DFT results

At the DFT (LDA) level, SnGeO2 (space group P4mm, tetragonal) (-3% equibiaxial strain in (001)) shows a lowest Γ-point phonon frequency excluding acoustic modes (imaginary reported as negative) of 126.1 cm⁻¹. At the DFT (PBEsol) level, RhCaO6Cl (space group P312, trigonal) shows a formation energy of -0.79 eV per atom.